Computed values

PET-OMAD-S (machine-learned potential) run on Y2HfP3 [I4/mmm], neutral Y vacancy, 30-atom cell, from the pure elements finished: formation enthalpy = 5.05 eV
PET-OMAD-S (machine-learned potential) run on trigonal LaPtSn [P31m, #157], neutral Sn vacancy, 27-atom simulation cell, with respect to the elemental phases finished: formation enthalpy = 1.60 eV
DFT (PBEsol) run on tetragonal Nb2Pd9Zn [P4/mmm, #123], neutral Nb vacancy, 24-atom simulation cell, with respect to the elemental phases finished: formation enthalpy = 3.07 eV
mBEEF run on Mo3VS6Se2 [Cm], neutral Mo vacancy (next to 2 S and 4 Se), 24-atom cell, from the pure elements (remark: doubtful: it includes the strain energy of another functional's geometry) finished: formation enthalpy = 5.37 eV
DFT-LDA run on monoclinic NbPtS3Se [Pm, #6], neutral S vacancy (site 3 of 3), 24-atom simulation cell, with respect to the elemental phases (remark: doubtful: it includes the strain energy of another functional's geometry) finished: formation enthalpy = 1.35 eV
r2SCAN+D3(BJ) run on Cs3GeF7 [P4/mbm], neutral Cs vacancy (10-fold site), 44-atom cell, from the pure elements (remark: doubtful: it includes the strain energy of another functional's geometry) finished: formation enthalpy = 6.54 eV
MACE-MPA-0 (machine-learned potential) run on orthorhombic TaW3S4Se4 [Pmm2, #25], neutral Se-on-S antisite (next to 1 Ta and 2 W), 24-atom simulation cell, with respect to the elemental phases (remark: doubtful: it includes the strain energy of another functional's geometry) finished: formation enthalpy = 0.43 eV
SevenNet-0 (machine-learned potential) run on NaAlP2Se6, neutral Al-on-Na antisite in a sheet, 40-atom simulation cell, with respect to the elemental phases finished: formation enthalpy = 0.58 eV
DFT-LDA run on hexagonal SnMoTe4 [P-6m2, #187], neutral Sn interstitial, 24-atom simulation cell, with respect to the elemental phases (remark: doubtful: it includes the strain energy of another functional's geometry) finished: formation enthalpy = -0.46 eV
DFT-LDA run on tetragonal Bi3O4Br [P4/mmm, #123], neutral Bi vacancy (8-fold site), 32-atom simulation cell, with respect to the elemental phases (remark: doubtful: it includes the strain energy of another functional's geometry) finished: formation enthalpy = 7.26 eV
DFT (PBEsol) run on monoclinic Sn2Ge4SeTe5 [Pm, #6], neutral Sn interstitial, 48-atom simulation cell, with respect to the elemental phases (remark: doubtful) finished: formation enthalpy = 0.74 eV
TM run on rhombohedral MgAgCl3 [R-3, #148], neutral Cl vacancy, 40-atom simulation cell, with respect to the elemental phases (remark: doubtful: it includes the strain energy of another functional's geometry) finished: formation enthalpy = 3.55 eV
DFT-LDA run on tetragonal Mg8LaZn4 [I4/mmm, #139], neutral Mg vacancy (12-fold site), 52-atom simulation cell, with respect to the elemental phases (remark: doubtful: it includes the strain energy of another functional's geometry) finished: formation enthalpy = 1.38 eV
r2SCAN+SOC run on monoclinic BaPd8P2 [C2/m, #12], neutral Pd vacancy (site 3 of 4), 33-atom simulation cell, with respect to the elemental phases (remark: doubtful: it includes the strain energy of another functional's geometry) finished: formation enthalpy = 1.35 eV
PET-OMAD-S (machine-learned potential) run on hexagonal LaAuSi [P6_3/mmc, #194], neutral Si vacancy, 24-atom simulation cell, with respect to the elemental phases finished: formation enthalpy = 1.67 eV
r2SCAN+rVV10 run on trigonal TiSnS2Se2 [P3m1, #156], neutral Ti vacancy (site 2 of 2), 48-atom simulation cell, with respect to the elemental phases (remark: doubtful: it includes the strain energy of another functional's geometry) finished: formation enthalpy = 6.08 eV